Simulation summary

Q: What does r2SCAN give for AlN (Fm-3m) (-4.5% biaxial strain in the (110) plane)?
A: The computed band gap is 4.29 eV.
When unstrained AlN (2H, P63mc) is measured, the band gap is 6.2 eV (300 K).

Task: estimate the mBJ result for CsAlHf₂S₅O (Amm2).
Answer: computed band gap 1.73 eV